{"formula": "W(110) with 0.9 I/nm² on the terrace", "case": "etch step *W + *I → WI(g) (the W is an adatom, and takes I from the terrace), 1.13 nm² cell", "xc": "r2SCAN+rVV10", "remark": "not checked against measurements", "energy of reaction to the adsorbed products, desorption energy not included [eV]": 0.53}